First-principles data

1. Ga7RhCa2 (P-4m2): r²SCAN states at the Fermi level 0.36 per eV per atom
2. AlGa7 (Fm-3m): r²SCAN formation energy 0.1 eV/atom
3. CsCm2Br6 (P-31m): HSE calculated band gap 0.7 eV
4. Li4RhOsO6 (C2): HSE calculated band gap 2.5 eV
5. Ni13Tm4C4 (Cmmm): r²SCAN elastic constant (C11) 300 GPa, elastic constant (C12) 143 GPa, elastic constant (C13) 104 GPa, elastic constant (C22) 280 GPa, elastic constant (C23) 117 GPa, elastic constant (C33) 295 GPa
6. PdNi2Sb (Pmmn): r²SCAN field gradient Vzz (Ni) -0.68 ×10²¹ V/m², field gradient's asymmetry (Ni) 0.17, quadrupole coupling size (Ni) 2.66 MHz, highest NQR line (Ni) 1.34 MHz, field gradient Vzz (Pd) -1.51 ×10²¹ V/m², field gradient's asymmetry (Pd) 0.38
7. Zn5Au3Ba2 (Ibam): r²SCAN resistivity times mean free path along worst axis 28.9 ×10⁻¹⁶ Ω m²
8. Al3Ir2NiZr3 (P-62m): r²SCAN mean interband ε2 from 800 to 2500 nm 32
9. Y3NiAl3Ge2 (P-62m): r²SCAN shear modulus 62.3 GPa, Young's modulus 153 GPa, Poisson ratio 0.23, density 5.28 g/cm³, hydrostatic bulk modulus 92.0 GPa, universal anisotropy index 0.68
10. KFr2H3 (Immm): r²SCAN+rVV10 mean electron effective mass 0.46 m_e
11. IrMgY2O6 (R3): r²SCAN field gradient Vzz (Mg) 0.40 ×10²¹ V/m², field gradient's asymmetry (Mg) 0.47, quadrupole coupling size (Mg) 1.94 MHz, highest NQR line (Mg) 0.561 MHz
12. HfTiCu4Al2 (P4/mmm): r²SCAN nearest neighbours (Cu–Al) 2.59 Å, nearest neighbours (Ti–Cu) 2.59 Å, nearest neighbours (Hf–Cu) 2.67 Å
13. Zr3Hf2Mg (P4/mmm): r²SCAN electrons per atom (filled shells, Hf 5d) 3.0, band centre from the Fermi level (filled shells, Hf 5d) -1.55 eV, electrons per atom (filled shells, Zr 4d) 3.2, band centre from the Fermi level (filled shells, Zr 4d) -1.38 eV
14. GdSc3B4O12 (P-1): r²SCAN magnetisation 0.38 T
15. Sr2CrNbO6 (C2/m): r²SCAN+U nearest neighbours (Cr–O) 1.98 Å, nearest neighbours (Nb–O) 1.98 Å, nearest neighbours (Sr–O) 2.59 Å
16. PdNi2Co (R3m): r²SCAN interband ε2 (3 eV) 11, interband ε2 (5 eV) 4.6